Simulation summary

Compound, Space group, Method, Result
La2Ge2Br, #166, r2SCAN+rVV10, highest plasma frequency of any direction 4.24 eV; ratio of the middle to the lowest plasma frequency 3.8
Cd2Au4Ca, #139, r2SCAN+rVV10, highest plasma frequency of any direction 5.56 eV; difference between the highest and the lowest plasma frequency 0.49 eV